DFT results

amorphous InGaZnO4, O atom (bonded to 3 In and 1 Ga; to 2 In and 1 Ga without the defect; 3.35 Å from the defect) at interstitial H (charge -1; as a hydroxyl; nearest metals Zn at 2.3 Å, Ga at 2.5 Å, Zn at 2.8 Å, Ga at 2.9 Å and Ga at 3.2 Å)
functional: HSE06 on r2SCAN geometries
remark: such values missed their lab check; a learned potential made the glass; it may ionize in a larger cell; metals trap two of the electrons, and in HSE06 such forms are almost never as stable as charge +1; includes a lasting rearrangement of the glass
¹⁷O quadrupole coupling C_Q (eQV_zz/h): 4.50 MHz